Calculated properties

crystal  symmetry  case  method  remark  result  experimental value
HfMoS2Te2  P3m1  -  SCAN  -  near-Fermi-level density of states (DOS, window half-width ≈ 0.2 eV) 0.339 states/eV per atom  -
CuInTe2 (copper indium telluride)  C2/m  -  LDA (VWN)  -  near-Fermi-level density of states (DOS, window half-width ≈ 0.2 eV) 0.664 states/eV per atom; ⟨vF⟩ 5.832 10⁵ m/s  -
PdNiSi2  P4mm  -  PBE  -  near-Fermi-level density of states (DOS, window half-width ≈ 0.2 eV) 0.284 states/eV per atom; ⟨vF⟩ 6.231 10⁵ m/s  -
CdGePSb  R3m  -  PBEsol  -  near-Fermi-level density of states (DOS, window half-width ≈ 0.2 eV) 0.520 states/eV per atom; ⟨vF⟩ 3.703 10⁵ m/s  -
Ag3Cu3Bi2  Pmm2  -  PBE  -  near-Fermi-level density of states (DOS, window half-width ≈ 0.2 eV) 0.400 states/eV per atom  -
TaMoSe2Te2  P-6m2  +2.4% uniaxial strain along [1-100], other dimensions held  optB88-vdW  -  near-Fermi-level density of states (DOS, window half-width ≈ 0.2 eV) 0.584 states/eV per atom; strain-induced change in total energy 5.681 meV atom⁻¹; stress along the uniaxial loading direction (positive for tension) 2.949 GPa  -
Mg2PtPd  Fm-3m  -  WC  -  near-Fermi-level density of states (DOS, window half-width ≈ 0.2 eV) 0.367 states/eV per atom; ⟨vF⟩ 7.745 10⁵ m/s  -
TiRh  P-6m2  -  LDA  -  near-Fermi-level density of states (DOS, window half-width ≈ 0.2 eV) 1.464 states/eV per atom; ⟨vF⟩ 2.625 10⁵ m/s  -
TiSSe  -  sheet, +1.5% uniaxial strain in its plane, at right angles to a shortest lattice vector  r²SCAN  -  near-Fermi-level density of states (DOS, window half-width ≈ 0.2 eV) 0.106 states/eV per atom; strain-induced change in total energy 1.190 meV atom⁻¹; uniaxial stress (tension positive) 1.058 N/m  -
CoPt  Pm-3m  -  PBEsol  -  near-Fermi-level density of states (DOS, window half-width ≈ 0.2 eV) 1.727 states/eV per atom; ⟨vF⟩ 2.348 10⁵ m/s; spin polarization ratio near the Fermi energy -88.54 %; max. atomic spin moment ms 2.044 μB  CoPt (CuAuI type, P4/mmm): ordered moment = 1.6 μB (for Co, ordered)
hexagonal tantalum diboride  -  -  PBE  -  near-Fermi-level density of states (DOS, window half-width ≈ 0.2 eV) 0.340 states/eV per atom; ⟨vF⟩ 8.582 10⁵ m/s  -
SrTi2SnS6  P4/mmm  at 4 GPa  vdW-DF  -  near-Fermi-level density of states (DOS, window half-width ≈ 0.2 eV) 0.283 states/eV per atom  -
ordered CoNiGe0.5Si1.5  Pm  -1% biaxial strain in the (001) plane  r²SCAN  -  near-Fermi-level density of states (DOS, window half-width ≈ 0.2 eV) 0.348 states/eV per atom  -
K2AgGaH6  Fm-3m  at 6 GPa  RPBE  -  near-Fermi-level density of states (DOS, window half-width ≈ 0.2 eV) 0.090 states/eV per atom  -
NiNbSe4  -  sheet  PBE  -  near-Fermi-level density of states (DOS, window half-width ≈ 0.2 eV) 0.376 states/eV per atom  -
ordered NiGe0.5Si0.5  Pmm2  -  PBE  -  near-Fermi-level density of states (DOS, window half-width ≈ 0.2 eV) 0.323 states/eV per atom; ⟨vF⟩ 5.716 10⁵ m/s  -
ordered Sr0.5Ca0.5MnBi2  P4mm  -  PBE  not the ground state; doubtful  near-Fermi-level density of states (DOS, window half-width ≈ 0.2 eV) 0.670 states/eV per atom  -
NaGe2  P-3m1  -  WC  -  near-Fermi-level density of states (DOS, window half-width ≈ 0.2 eV) 0.462 states/eV per atom; ⟨vF⟩ 4.986 10⁵ m/s; isotropic shear modulus μ (Hill approximation) 16.11 GPa; Hill-averaged Young's modulus 41.42 GPa; elastic stiffness c11 88.03 GPa; elastic stiffness c12 25.29 GPa  -
Ga4SbP3As2  Cm  on the lattice of Ga4AlP3As2  PBEsol  -  near-Fermi-level density of states (DOS, window half-width ≈ 0.2 eV) 0.227 states/eV per atom  -
K2NiF4-type K2CoF4  I4/mmm  -  PBEsol  -  near-Fermi-level density of states (DOS, window half-width ≈ 0.2 eV) 0.690 states/eV per atom; spin polarization ratio near the Fermi energy -99.96 %; max. atomic spin moment ms 2.615 μB  -
CuO (cupric oxide)  P42/mmc  at 8 GPa  revTPSS  -  near-Fermi-level density of states (DOS, window half-width ≈ 0.2 eV) 0.557 states/eV per atom; ⟨vF⟩ 2.992 10⁵ m/s  -
Li2InPb  Fm-3m  -  r²SCAN  doubtful  near-Fermi-level density of states (DOS, window half-width ≈ 0.2 eV) 0.316 states/eV per atom; ⟨vF⟩ 11.62 10⁵ m/s  -
CoPt2Si6  P-3m1  -  PBE  -  near-Fermi-level density of states (DOS, window half-width ≈ 0.2 eV) 0.179 states/eV per atom  -
Pt3NiSi4  Pm  +2% biaxial strain in the (001) plane  revPBE  -  near-Fermi-level density of states (DOS, window half-width ≈ 0.2 eV) 0.244 states/eV per atom  -